{"formula": "tantalum heminitride", "sg": "No. 162", "case": "diffusion of interstitial P, kick-out configuration with P in place of N at the energy minimum, taken at the highest saddle for 3D migration, with 6 Ta and 1 N around P and host N away from the lattice positions", "xc": "r2SCAN", "shortest P-Ta distance [Å]": 2.29, "shortest P-N distance [Å]": 2.78, "distance of P from the nearest ideal Ta site (an occupied one) [Å]": 2.02, "distance of P from the nearest vacated N site [Å]": 2.3}